Computed values

Crystal; Symmetry; System; Method; Remark; Substitution energy [eV]
face-centered cubic platinum; -; substitutional Sn impurity (Sn_Pt), 1 in 27; r2SCAN; doubtful; -1.45
BaZn3P3; No. 223; In incorporated on the Zn sublattice (In_Zn), 1 in 12; PET-OMAD-S (machine-learned potential); -; 0.26
cubic Laves phase NbCr2; -; Pb incorporated on the Nb sublattice (Pb_Nb), 1 in 8; rev-vdW-DF2; doubtful: it includes the strain energy of another functional's geometry; 1.96
VPd2Ag; No. 123; Pt incorporated on the Pd sublattice (Pt_Pd), 1 in 16; r2SCAN; -; -0.51
LaRhSn5; No. 123; Ga incorporated on the Sn sublattice (Ga_Sn) (11-fold site), 1 in 20; HSE06; doubtful: it includes the strain energy of another functional's geometry; -0.40
Pd3NiSi4; No. 6; Ga incorporated on the Si sublattice (Ga_Si) (site 2 of 4), 1 in 16; MACE-MPA-0 (machine-learned potential); -; -0.15
Sr4PtAg; No. 123; Hg incorporated on the Ag sublattice (Hg_Ag), 1 in 4; r2SCAN; -; -0.53
ordered Ge0.75Si0.25; No. 51; Sb incorporated on the Ge sublattice (Sb_Ge) (site 1 of 3), 1 in 24; optPBE-vdW; doubtful: it includes the strain energy of another functional's geometry; 0.95